{"compound": "δ-tungsten mononitride", "space_group": "P-6m2", "system": "Co_W defect, 1 in every 18 substituted", "method": "PET-OMat-S (machine-learned potential)", "substitution energy [eV]": -0.61}